Computed values

Formula	Symmetry	System	Theory	Remark	Result
hydroxylated α-Al2O3(0001), with 15.3 bridging OH per nm², after replacing 10.2 OH per nm² by Cl	-	1.37 nm² cell	r2SCAN+rVV10	a rebuilt layer, which a real surface needn't reach; from a provisional projection	pre-modification mean ICOHP of the back bonds to O that survive, at surface Al that becomes bonded to 1 added Cl -4.85 eV; ⟨ICOHP⟩ of intact Al–O backbonds, after modification, surface Al with 1 added Cl -5.16 eV
ZrI adsorbed on Si-terminated ZrSi2(021) (axes c < a < b)	-	-	rev-vdW-DF2	-	net QTAIM charge on the adsorbate 0.76 e; work function change upon adsorption at one adsorbate per 0.92 nm² 0.25 eV; highest harmonic wavenumber of the adsorbate 240 1/cm
ordered Hf0.5Zr0.5O2	Pc	H interstitial defect, net magnetization 0 μB (q = +1), 1 μB (q = 0)	hybrid DFT (HSE06)	one charge is never the lowest (negative U); from an extrapolated curve; such values missed their lab check	relaxation energy in charge state 0, from the equilibrium geometry of charge state +1 0.90 eV; Huang-Rhys parameter for charge state 0, from the relaxed geometry of charge state +1 18
substitutional fluorine impurity (F_O) in amorphous In-Ga-Zn-O of composition In:Ga:Zn = 5:1:6	-	O site originally coordinated by four Zn atoms at 1.91, 1.93, 1.94 and 1.98 Å	hybrid DFT (HSE06)	a learned potential made the glass; not checked against measurements; one site in one model; in a larger cell the conduction band may take its electrons	transition level ε(+1/−1) measured down from the CBM -0.56 eV
a-In–Ga–Zn–O with cation ratio In:Ga:Zn = 1:1:2	-	O atom (bonded to 2 Ga and 1 Zn; 2.90 Å from the defect) at interstitial H (charge -1; as H on metal; nearest metals Ga at 1.6 Å, Zn at 2.1 Å, Zn at 3.0 Å, In at 3.2 Å and Zn at 3.3 Å)	HSE06 on r2SCAN geometries	such values missed their lab check; a learned potential made the glass; usually not the lowest form at this charge; includes a lasting rearrangement of the glass	electric quadrupole coupling constant C_Q of the O-17 nucleus 4.59 MHz
the reaction CH2C(C)CH* + O* → CHC(C)CH* + OH* on Mo(111)	-	-	harmonic transition-state theory on optB88-vdW//rev-vdW-DF2	the same calculation in rev-vdW-DF2 missed its lab check on barriers	base-10 logarithm of the per-site forward rate constant in s⁻¹ at 200 °C and unit coverages -2.7; base-10 logarithm of the per-site forward rate constant in s⁻¹ at 300 °C and unit coverages 0.0; base-10 logarithm of the per-site forward rate constant in s⁻¹ at 400 °C and unit coverages 2.0; log10 of the reverse reaction rate per site in s⁻¹ at unit coverages and 300 °C 3.9
O-site vacancy in 1:2 Ga:Zn amorphous oxide (cation atomic ratio)	-	156-atom supercell, sample 6	HSE06 (relaxed in HSE06)	a learned potential made the glass; not checked against measurements	migration energy for long-range transport measured from the global-minimum site, charge state +2 1.16 eV
gaseous Ni(CO)2(N2)⁻	-	doublet, anion of: dicarbonyl(dinitrogen)nickel	ωB97X-D3(BJ)	-	charge on the Ni atom from Hirshfeld population analysis (HPA) -0.21 e; Hirshfeld fragment charge of each CO ligand -0.29 e; Hirshfeld charge on the dinitrogen ligand -0.20 e; Hirshfeld spin population on the Ni atom 0.11; Hirshfeld-integrated spin density on each CO fragment 0.30; Hirshfeld spin population on the dinitrogen ligand 0.28
CCHCCO on Ru(10-15)	-	-	rev-vdW-DF2	-	shortest C–Ru bond length between adsorbate and surface 1.99 angstrom; shortest O–Ru bond length between adsorbate and surface 2.13 angstrom; longest C-C bond length in the adsorbate 1.44 angstrom; d_C–H of the adsorbed species 1.10 angstrom; d_C–O of the adsorbed species 1.29 angstrom
reaction Ti(N(CH3)2)3(Cp)* → Ti(N(CH3)2)2(Cp)* + N(CH3)2* on Al-terminated Al3Ti(110)	-	-	optB88-vdW//rev-vdW-DF2	the same calculation in rev-vdW-DF2 missed its lab check	forward barrier E_a,fwd, referenced to the adsorbed reactant 0.54 eV; transition-state level on the energy profile, with the gas-phase reactant as zero -0.70 eV
CO adsorbed on Co(0001)	-	-	RPBE//rev-vdW-DF2	the same calculation in rev-vdW-DF2 missed its lab check on binding energies	adsorption Gibbs free energy ΔG_ads(T, p) at T = 200 °C and p = 10 Pa, harmonic approximation -0.09 eV; adsorption Gibbs free energy ΔG_ads(T, p) at T = 300 °C and p = 10 Pa, harmonic approximation 0.13 eV; adsorption Gibbs free energy ΔG_ads(T, p) at T = 400 °C and p = 10 Pa, harmonic approximation 0.36 eV
wurtzite Al0.75Sc0.25N doped with 8.33% La on the cation sites	-	(0001) thin film under +2% biaxial strain, one quasirandom Al32Sc12La4N48 supercell	DFT (LDA)	the same calculation in r2SCAN+rVV10 missed its lab check	electromechanical coupling factor kt² 26.1 %
Ca-Hf co-doped wurtzite AlN with 8.33% Ca and 8.33% Hf on the cation sites	-	(0001) thin film under 0% biaxial strain, one quasirandom Al40Ca4Hf4N48 supercell	r2SCAN+rVV10	not checked against measurements	low-frequency dielectric constant for E ⊥ c, clamped cell 8.72; static dielectric constant along c at fixed strain 10.94
the aqueous cleavage of the Si-H bond of SiH(SiH3)2-H (a cluster model of silicon) by water (helped by H3PO4)	-	3 further explicit waters, etchant at 1 mol/L, direct path with no adduct	r2SCAN-D4/SMD//B3LYP-D4	this method missed its lab check	activation free energy at 25 °C (largest rise from the reactants or any earlier minimum) 115.2 kJ mol⁻¹; log10 of the per-bond transition state theory rate in s⁻¹ at 25 °C in 1 M etchant -7.4
ZnTe	F-43m	interstitial Ru	r2SCAN+rVV10 with HSE06 band edges	a lower state may be missing; a charge may not be stable; a further charge may be stable	minimum stable charge state -2 e
monoclinic HfO2	-	Ni-on-Hf substitution, charge -1, spin 1/2, about C1 symmetry, nucleus: O with 3 Hf at 2.13 to 2.30 Å and 1 Ni at 2.22 Å, 2.22 Å from the atom with the most spin	hybrid DFT (HSE06)	the ground state is unsure	a_iso(¹⁷O) -7.71 MHz; b(¹⁷O) in A∥ = a + 2b 1.33 MHz; ¹⁷O nuclear quadrupole coupling e²Qq/h -2.47 MHz; EFG asymmetry parameter η 0.24; local spin population from Voronoi analysis -0.011 electrons; site-projected net spin of s character (PAW sphere) 0.001 electrons
beta-Si3N4	-	P-on-N substitution, at the N site with 3 Si neighbors (average distance 1.74 Å), spin moment 1 μB in the -1 charge state and 0 μB in the -2 charge state, with the -2 charge state in a metastable structure	hybrid DFT (HSE06)	one charge is never the lowest (negative U); such values missed their lab check	relaxation energy in charge state -1, from the equilibrium geometry of charge state -2 1.90 eV; Huang-Rhys parameter for charge state -1, from the relaxed geometry of charge state -2 39; effective phonon energy ħΩ in charge state -1, along the -1/-2 configuration coordinate 45 meV; relaxation energy in charge state -2, from the equilibrium geometry of charge state -1 1.42 eV; Huang-Rhys parameter for charge state -2, from the relaxed geometry of charge state -1 26; effective phonon energy ħΩ in charge state -2, along the -1/-2 configuration coordinate 50 meV
diamond cubic Si	Fd-3m	complex formed by a substitutional B dopant and a substitutional Au dopant, charge 0, spin 1, about C1 symmetry, nucleus: Si with 3 Si at 2.34 to 2.37 Å and 1 Au at 2.49 Å, 4.07 Å from the atom with the most spin	r2SCAN on HSE06 geometries	the ground state is unsure; the isotropic part lacks core polarization	Fermi-contact hyperfine coupling a for silicon-29 -67.6 MHz; axial spin-dipolar term b of the ²⁹Si A-tensor (A∥ = a_iso + 2b) -13.8 MHz
amorphous form of InGaZnO4	-	Ga atom (bonded to 4 O; 3.61 Å from the defect) at an O vacancy holding one H (charge -1; as H on metal; the missing O was bonded to 3 In and 1 Ga; nearest metals In at 1.6 Å, In at 1.8 Å, In at 2.2 Å, Zn at 3.5 Å and Ga at 3.6 Å)	DFT (r2SCAN)	such values missed their lab check; a learned potential made the glass; metals trap two of the electrons, and in HSE06 such forms are almost never as stable as charge +1	⁷¹Ga quadrupolar coupling constant C_Q -12.2 MHz; EFG asymmetry parameter η 0.48
zinc-blende AlAs	-	Al-on-As antisite defect, ground-state structure at each charge state q	hybrid DFT (HSE06)	not checked against measurements	charge-state +1 relaxation volume, Fermi level pinned to the valence band edge 10.9 Å3; relaxation volume in charge state +1 with the Fermi level at the conduction band minimum 7.5 Å3; strain derivative of the defect formation energy, dE_f/dε, for biaxial tension in the (001) plane, q = +1, E_F at the VBM -54 meV/%; slope of defect formation energy vs. tensile strain, uniaxial stress along [110], charge +1, Fermi level at the valence band edge -26 meV/%
gas-phase reaction InMe2(OSiMe3) → InMe2 + OSiMe3	-	-	r2SCAN-D4//PBE0-D3(BJ)	not checked against measurements	BDE_298 387.7 kJ mol⁻¹
clean W(110) surface	-	reaction Mo(cht)(CO)3 → Mo(cht)(CO)2* + CO* (Mo(cht)(CO)3 = tricarbonyl(cycloheptatriene)molybdenum), cell footprint 1.13 nm², gas pressure set to 10 Pa	transition-state theory on optB88-vdW//r2SCAN+rVV10	r2SCAN+rVV10 missed its lab check on sticking probabilities; the adsorbed molecule has a nearly broken bond; with estimated vibrations	log10 of the rate constant from the adsorbed state in s⁻¹ at 250 °C 8.3
cyclo[CH2CH2CH2CH2CH2CH2CHCH]* + * → cyclo[CH2CH2CH2CHCH2CH2CHCH]* + H* over Ir(111)	-	-	r2SCAN+rVV10//rev-vdW-DF2	the same calculation in rev-vdW-DF2 missed its lab check	forward barrier E_a,fwd, referenced to the adsorbed reactant 0.80 eV; transition-state level on the energy profile, with the gas-phase reactant as zero -1.23 eV
gaseous MoSF4	-	name: tetrafluorosulfidomolybdenum	ωB97M-V without VV10//ωB97X-D3(BJ)	not checked against measurements	electronic contribution to the mean static polarizability 9.18 Å3
the gas-phase reaction Mo(C6H6)(CO)3 → Mo(C6H6)(CO)2 + CO	-	-	PBE0-D3(BJ)	this method missed its lab check	BDE_298 231.7 kJ mol⁻¹; entropy of reaction, ΔS_rxn (T = 298 K, P = 1 bar) 160 J/(mol K)
a-In–Ga–Zn–O with cation ratio In:Ga:Zn = 1:2:1	-	O atom (bonded to 1 In, 1 Ga and 1 Zn at 1.81 to 2.12 Å), no defects, quench #1	DFT (r2SCAN)	such values missed their lab check; a learned potential made the glass	electric quadrupole coupling constant C_Q of the O-17 nucleus 5.14 MHz; EFG asymmetry parameter η 0.48
[Ru(C2H3N3)(H2O)5]2+ (solvent: water)	-	octahedral, singlet, ligand bound by 1 ring N, protonated at ring N; ligand, in any protonation state: 1,2,4-triazole	ωB97M-V/SMD//B3LYP-D4 with no outer waters	-	highest occupied orbital eigenvalue ε_H -8.166 eV; energy of the lowest unoccupied molecular orbital (which may be diffuse) 0.428 eV; solvation energy from a continuum solvent model -823.2 kJ mol⁻¹; dipole moment in the center-of-mass frame 4.98 D
monoclinic Hf0.5Zr0.5O2 (P21/c) alloyed with Si at 6.25% of the metal sites	-	ε_xx = ε_yy = -3% referred to the polar phase's (111) plane, this phase's own lowest-energy orientation, one SQS realization, Hf15Zr15Si2O64	r2SCAN+rVV10	the monoclinic phase is strongly distorted	effective coordination number of silicon 4.9; mean bond distance of Si to its bonded neighbours 1.736 angstrom; effective coordination number of hafnium 6.3; mean bond distance of Hf to its bonded neighbours 2.105 angstrom; effective coordination number of zirconium 6.3; mean bond distance of Zr to its bonded neighbours 2.116 angstrom
amorphous In-Ga-Zn oxide (In:Ga:Zn = 2:2:1)	-	In atom (bonded to 6 O; 3.84 Å from the defect) at interstitial H (charge +1; as a hydroxyl; nearest metals Ga at 2.3 Å, Ga at 2.4 Å, Ga at 2.6 Å, Zn at 2.7 Å and In at 2.7 Å)	DFT (r2SCAN)	such values missed their lab check, which had only other elements; a learned potential made the glass	C_Q(¹¹⁵In) 130 MHz; EFG asymmetry parameter η 0.75
MgCp2 adsorbed on 4H-SiC(0001), with one OH on each top Si atom	-	1.02 intact molecules per nm²	r2SCAN+rVV10	an idealized termination	nearest nonbonded approach of adsorbate H to surface O 2.42 angstrom
gaseous IrCp(C4H6)	-	C4H6: butadiene	PBE0-D3(BJ)	-	permanent electric dipole moment 1.33 D; energy of the highest-lying occupied molecular orbital -5.72 eV; calculated HOMO-LUMO separation 5.54 eV; E_ZPVE 455.9 kJ mol⁻¹; S° at T = 298 K 388 J/(mol K); harmonic frequency of the mode with the highest IR intensity 3118 1/cm
wurtzite AlN doped with 16.7% Gd on the cation sites	-	(0001) film, +3% epitaxial strain, one Al40Gd8N48 SQS supercell, single-domain state	DFT (r2SCAN)	the same calculation in r2SCAN+rVV10 missed its lab check	d33,f (clamped film, out-of-plane) 8.29 pm/V